| compound | system | functional | remark | result |
|---|---|---|---|---|
| baddeleyite (ZrO2) | Ag_Zr defect, overall spin moment 1 μB when the defect charge is -2, 0 μB when it is -3 | HSE06 | such barriers missed their lab check, and real ones can be far lower | classical activation energy for electron capture at charge -2, from the CC diagram 0.41 eV; Marcus barrier for electron capture in charge state -2 0.37 eV |
| V_O in amorphous In-Ga-Zn-O (In:Ga:Zn = 1:3:6 at. ratio) | 154-atom supercell, sample 6 | HISS + transition-state theory with r2SCAN prefactors | a learned potential made the glass; not checked against measurements; corrected for the glass's own relaxation | log10 of the diffusion pre-exponential factor D_0 in cm²/s, charge state +2, 100 to 400 °C -3.9 |
| aqueous reaction with reactants SiH2(NH2)(SiH3) and H2O and products SiH2(OH)(NH2) and SiH4 | un-ionized molecules at 1 M in pure water, without explicit solvation | r2SCAN-D4/SMD//B3LYP-D4 | checked against only a few measurements | free energy of reaction ΔG_r (T = 25 °C) -108.2 kJ/mol |
| an extra Ir atom in densified amorphous SiO2 | Fermi level at mid-gap | HSE06 on r2SCAN geometries | not checked against measurements; the glass is a bond-switching model | equilibrium charge state 0.00 e |
| reaction AlH3(N(CH3)3)* → AlH2(N(CH3)3)* + H* on Rh(111) precovered with 2.5 Me-amd per nm² | 1.57 nm² cell, Me-amd: N,N'-dimethylacetamidinate | r2SCAN+rVV10//rev-vdW-DF2 | the same calculation in rev-vdW-DF2 missed its lab check on clean surfaces' barriers; it may split as it lands; the slab's lower magnetic state isn't used | forward barrier E_a,fwd, referenced to the adsorbed reactant 0.10 eV |
| the reaction Si3H8* → SiH3SiH2* + SiH3* on Si-terminated CoSi2(111) precovered with 1.8 PF3 per nm² | 1.12 nm² cell | rev-vdW-DF2 | not checked against measurements; an adsorbed state may be short-lived | reaction energy E_rxn, non-interacting separate adsorbates -1.25 eV |
| bare Pt(111) | N atom (bonded to 2 C and Hf; one of 2 alike) of intact adsorbed Hf(NMe2)4, coverage 0.94 per nm² | r2SCAN ΔSCF on r2SCAN+rVV10 geometries | its lab check passed, but had no case like this | N 1s core-level binding energy relative to E_F (calibrated against one experimental peak) 397.36 eV |
| hydroxyl-covered monoclinic HfO2(001) with 7.6 bridged OH groups per nm² | band of the O-H stretch of OH bonded to two Hf (one mode per cell) at the reacting site before the step O-H* + O-MoO2Cl* → (O)2MoO2* + HCl (earlier: MoO2Cl2 binds at O-H and loses Cl as HCl), in-plane cell area of 1.1 nm² | rev-vdW-DF2 | not checked against measurements | infrared intensity per cell for polarization perpendicular to the surface 28 km/mol |
| the product complex of the gas-phase protolysis Rh(CH2CHCHCH2)Cp + HBr → Rh(CH2CHCHCH2)Br + CpH | singlet | PW6B95-D3(BJ)//ωB97X-D3(BJ) | not checked against measurements | enthalpy relative to the separated reactants at 298 K -27.2 kJ/mol |
| gas-phase proton-transfer reaction GeCl(OCH3)3 + CH3OH → Ge(OCH3)4 + HCl | - | ωB97M-V//ωB97X-D3(BJ) | - | enthalpy of reaction at 298 K 30.8 kJ/mol; reaction Gibbs free energy (T = 100 °C, p = 1 bar) 38.1 kJ/mol; reaction Gibbs free energy (T = 200 °C, p = 1 bar) 40.6 kJ/mol; reaction Gibbs free energy (T = 300 °C, p = 1 bar) 43.2 kJ/mol; reaction Gibbs free energy (T = 400 °C, p = 1 bar) 45.8 kJ/mol |
| a-In-Zn-O (cation ratio In:Zn = 1:5) | O atom (bonded to 4 Zn at 1.93 to 2.04 Å), defect-free quenched configuration #5 | LAK on r2SCAN geometries | such values missed their lab check; a learned potential made the glass; the sign means little, as η is near 1 | NQCC C_Q for ¹⁷O -2.50 MHz |
| van der Waals bilayer of monolayer GaSe-type AlS on polar monolayer α-In2Se3-type Ga2S3 | polarization away from AlS (GaSe prototype), AlS on the sixfold surface of the polar layer, 1×1 on 1×1 supercells, polar layer strained to fit | optB86b-vdW | not checked against measurements; this method probably binds layers somewhat too strongly | binding energy between the layers 20.26 meV/Å^2 |
| SiH2Cl2 on Co/Si-terminated CoSi(100) with 4.3 preadsorbed PF3 per nm² | in-plane cell area 1.17 nm² | r2SCAN+rVV10//rev-vdW-DF2 | the same calculation in rev-vdW-DF2 missed its lab check on clean surfaces; the slab's lower magnetic state isn't used | E_ads (negative if bound) -1.15 eV |
| adsorbate-free Cu(100) surface | ordered monolayer of the phosphonic acid C6H2F5O3P (R-PO(OH)2 → RPO3H* + ½ H2, R = pentafluorophenyl), 3.16 molecules/nm², 2 per cell | optB88-vdW on rev-vdW-DF2 geometries | not checked against measurements; noisy by about 0.05 eV | Φ_bare 4.82 eV |
| Re 3-atom cluster on dimerized Si(100)-(2×1) carrying a single H on every dimer atom | most stable isomer identified, with any surface reaction | rev-vdW-DF2 | the same calculation in r2SCAN+rVV10 missed its lab check; may include a change of the surface itself; an atom lies within the surface; it reacts with the surface, and a lower structure may well be missing | ΔE per atom relative to bulk metal 2.31 eV; binding energy per atom relative to free atoms (positive = bound) 5.77 eV |
| reaction CO* → C* + O* on Al/Co-terminated CoAl(110) precovered with 6.6 O per nm² | in-plane cell area 0.91 nm² | rev-vdW-DF2 | this method missed its lab check on clean surfaces' barriers | E_a,rev (from separately adsorbed products) 1.57 eV; ΔΔE_TS (covered − clean, each vs. gas phase) -0.36 eV |
| [Zr(C9H6NO)(OH)3(H2O)] (solvent: water) | octahedral, singlet, ligand bound by 1 phenolic O and 1 ring N; ligand, in any protonation state: 8-hydroxyquinolinate | B3LYP-D4/C-PCM with 12 explicit outer waters | - | mean interatomic distance from Zr to the ligand's phenolic O 2.174 Å; average distance between Zr and the coordinating ring N of the ligand 2.389 Å; ⟨r(Zr–O_OH)⟩ 2.019 Å; mean bond length ⟨Zr–O_w⟩ 2.276 Å; number of H-bonds donated to outer-shell waters 5; count of accepted hydrogen bonds from outer-sphere water 6 |
| initially clean Mo(110) with 10.7 H atoms added per nm² | recoil ejection of Mo from the surface, surface-normal outward recoil, E_r = 8.651 eV, Mo with 10 Mo-Mo / 3 Mo-H bonds to the surface, 1.06 Å below the topmost atom, lateral cell 0.84 nm², 0 K, one trajectory | r2SCAN molecular dynamics | - | vertical rise Δz of Mo at 13.95 fs 0.56 Å; vertical rise Δz of Mo at 27.15 fs 1.05 Å; vertical rise Δz of Mo at 42.55 fs 1.56 Å; vertical rise Δz of Mo at 57.95 fs 2.01 Å; vertical rise Δz of Mo at 77.75 fs 2.50 Å; vertical rise Δz of Mo at 104.15 fs 3.03 Å |
| the aqueous cleavage of the Si-O bond of Si(OSiH3)(OH)2-OSiH3 (a cluster model of SiO2) by H3PO4 | 1 further explicit water, etchant at 1 mol/L, associative path | ωB97M-V/C-PCM//B3LYP-D4 | this method missed its lab check | Gibbs free energy of activation ΔG‡ at 25 °C for the greatest climb from the reactants or any previously reached minimum 82.6 kJ/mol; log10 of the reaction rate per bond in 1/s from the Eyring equation at 25 °C with 1 M etchant -1.7 |
| amorphous In-Ga-Zn oxide (In:Ga:Zn = 2:1:3) | Zn atom (bonded to 4 O; 3.50 Å from the defect) at interstitial H (charge +1; as a hydroxyl; nearest metals Ga at 2.5 Å, In at 2.5 Å, Ga at 2.8 Å, Zn at 2.9 Å and In at 2.9 Å) | r2SCAN | such values missed their lab check; a learned potential made the glass | ⁶⁷Zn C_Q -19.0 MHz; η (EFG) 0.65 |
| a-Si3N4 with 4.3 NH2 sites and 4.3 NH sites per nm² of surface | C atom (in C11H20O2; bonded to 3 H and C; one of 6 alike) of reacted 2,2,6,6-tetramethyl-3,5-heptanedione (enol) (inserted into a surface Si-N bond), adsorbed at an areal density of 0.43/nm² | HSE06 ΔSCF on r2SCAN+rVV10 geometries | its lab check passed, but had no case like this; one small patch, and a learned potential made the glass; the surface is metastable, as it has a lower form; other products may be lower | E_B(C 1s) (adsorbate-free surface E_vac = 0, calibrated to one experimental line) 288.63 eV |
| amorphous In-Ga-Zn oxide (In:Ga:Zn = 2:1:1) | In atom (bonded to 4 O; 3.14 Å from the defect) at interstitial H (charge -1; as a hydroxyl; nearest metals Zn at 2.6 Å, In at 2.7 Å, In at 3.0 Å, In at 3.1 Å and In at 3.1 Å) | HSE06 on r2SCAN geometries | such values missed their lab check, which had only other elements; a learned potential made the glass; metals trap two of the electrons, and in HSE06 such forms are almost never as stable as charge +1; includes a lasting rearrangement of the glass | C_Q (e²qQ/h) of ¹¹⁵In 279 MHz |
| a-Ga-Zn-O (cation ratio Ga:Zn = 5:1) | O atom (bonded to 2 Ga and 1 Zn; 3.01 Å from the defect) at an O vacancy with one H 2.2 Å away (charge -1; as H on metal; the missing O was bonded to 2 Ga and 1 Zn; the metals nearest to the vacant site are Ga at 1.6 Å, Ga at 1.7 Å, Zn at 2.4 Å, Ga at 3.0 Å and Ga at 3.1 Å) | r2SCAN | not checked against measurements; a learned potential made the glass; metals trap two of the electrons; without the cell's charged background, about 0.2 eV higher per unit of positive charge; with the core hole its sign may differ | O 1s binding energy shift in the initial-state approximation, relative to the O mean in the pristine film -0.46 eV; change in the atom's initial-state O 1s binding energy on introducing the defect -0.20 eV |
| gaseous IrCp(CO)(PF3) | name: carbonyl(cyclopentadienyl)(trifluorophosphine)iridium | G0W0@ωB97X-D3(BJ)//ωB97X-D3(BJ) | not checked against measurements | binding energy of occupied level 25, counted from the highest, with levels of like energy grouped 23.3 eV; binding energy of occupied level 26, counted from the highest, with levels of like energy grouped 27.8 eV; binding energy of occupied level 27, counted from the highest, with levels of like energy grouped 34.0 eV; binding energy of occupied level 28, counted from the highest, with levels of like energy grouped 37.9 eV; binding energy of occupied level 29, counted from the highest, with levels of like energy grouped 39.4 eV |